Formula & Space group & Functional & Remark & Energy of mixing from MgS and MgSe in the Fm-3m structure [meV/atom] \\
\hline
Mg2SeS & No. 123 & WC & doubtful: it includes the strain energy of another functional's geometry & 21.55 \\